{"compound": "LaPd2In", "space_group": "P63/mmc", "method": "DFT (r2SCAN)", "average atomic basin volume of lanthanum from Bader analysis [Å³]": 21.9, "average atomic basin volume of palladium from Bader analysis [Å³]": 22.4, "average atomic basin volume of indium from Bader analysis [Å³]": 21.6}
{"compound": "LaLuS3", "space_group": "Cmcm", "method": "DFT (r2SCAN)", "energy above the convex hull [meV per atom]": 0.0, "cohesive energy of the solid [eV atom⁻¹]": 5.87, "density ρ [g/cm^3]": 5.76}
{"compound": "MgZr2Ni9", "space_group": "P4/mmm", "method": "DFT (r2SCAN)", "cell volume per atom [A^3/atom]": 12.4}
{"compound": "Mg3Au4Al", "space_group": "P4/mmm", "method": "DFT (r2SCAN)", "Au–Al nearest-neighbor distance [Å]": 2.77, "Mg–Au nearest-neighbor distance [Å]": 2.77}
{"compound": "W3CrB4", "space_group": "Amm2", "method": "DFT (r2SCAN)", "magnetisation μ_0M [T]": 0.27, "spin polarization ratio at the Fermi level [%]": 4}
{"compound": "Li3BiZn2O6", "space_group": "C2/m", "method": "DFT (r2SCAN)", "formation energy per atom [eV atom⁻¹]": -1.64}
{"compound": "NbW3Mo8", "space_group": "Cmmm", "method": "DFT (r2SCAN)", "partial DOS of Nb 4d states at E_F per eV and Nb atom": 0.40, "partial DOS of W 5d states at E_F per eV and W atom": 0.35, "partial DOS of Mo 4d states at E_F per eV and Mo atom": 0.42}
{"compound": "Na2TmWO4(PO4)", "space_group": "Ibca", "method": "DFT (r2SCAN)", "cell volume per atom [A^3/atom]": 14.0}
{"compound": "Ba2MgZn3", "space_group": "Cmcm", "method": "DFT (r2SCAN)", "cell volume per atom [A^3/atom]": 29.3}
{"compound": "NaBa3Gd3Si6O20", "space_group": "Ama2", "method": "DFT (r2SCAN)", "EFG tensor eigenvalue V_zz for Na [×10²¹ V/m²]": -0.74, "EFG asymmetry parameter η at the Na site": 0.51, "magnitude of the Na quadrupole coupling constant [MHz]": 1.86, "highest nuclear quadrupole resonance frequency of sodium [MHz]": 0.969}
{"compound": "YNi3B", "space_group": "Imma", "method": "DFT (r2SCAN)", "spectral width of the hyperbolic regime [eV]": 0.00, "mean ε2 over 800–2500 nm (interband only, no Drude term)": 48}
{"compound": "Ag5Al6", "space_group": "Cm", "method": "DFT (r2SCAN)", "cell volume per atom [A^3/atom]": 16.4}